{"formula": "unmodified copper (111)", "case": "ordered monolayer of the carboxylic acid C12H25NO2 (R-COOH → RCOO* + ½ H2, R = 11-aminoundecyl), 4.55 molecules/nm², 1 per cell", "xc": "r2SCAN+rVV10 on rev-vdW-DF2 geometries", "remark": "not checked against measurements", "reaction energy per molecule (from the uncoated surface and the gas, negative if favourable) [eV]": -1.80, "work function of the uncoated surface [eV]": 4.94}
{"formula": "hydroxylated α-Al₂O₃(0001) (15.3 bridging OH/nm²)", "case": "ordered monolayer of the aminosilane C10H17NSi (O-H* + R-SiMe2(NMe2) → O-SiMe2R* + HNMe2, R = phenyl), 2.04 molecules/nm², 2 per cell", "xc": "rev-vdW-DF2", "remark": "not checked against measurements", "reaction energy per molecule (from the uncoated surface and the gas, negative if favourable) [eV]": -0.69, "reaction energy per area (from the uncoated surface and the gas, negative if favourable) [eV/nm²]": -1.4}
{"formula": "unmodified molybdenum (110)", "case": "ordered monolayer of the alcohol C12H26O (R-OH → RO* + ½ H2, R = dodecyl), 3.58 molecules/nm², 1 per cell", "xc": "BEEF-vdW on rev-vdW-DF2 geometries", "remark": "not checked against measurements", "reaction energy per molecule (from the uncoated surface and the gas, negative if favourable) [eV]": -2.18, "work function of the uncoated surface [eV]": 4.79}